MACE-MPA-0 (machine-learned potential) run on SrBiAs (Cmcm), (001) surface, 4.3 Å film finished: surface energy = 0.35 J/m2
r²SCAN run on Pd4AgSn (C2/m), (100) surface, 8.4 Å film finished: surface energy = 1.49 J/m2